Computed values

IrNi3Si8 in #166, (0001) biaxial strain, ε = -2.4% | DFT-PBE | lattice constant a: 3.815 Å | lattice constant c: 39.03 Å | density: 6.005 g/cm³ | mean distance to the nearest neighbour: 2.354 Å | shortest distance from Ir to its first shell of neighbours: 2.415 Å | longest distance from Ir to its first shell of neighbours: 2.500 Å
NbW2CN2 in #187 | DFT-PBEsol | volume: 10 Å³ per atom
Cs2CdHgCl6 in #225 | WC | energy of formation: -1.4 eV per atom
In8TeSSe6 in #160, (0001) biaxial strain, ε = -1% | HSE06@PBE | calculated band gap: 1.1 eV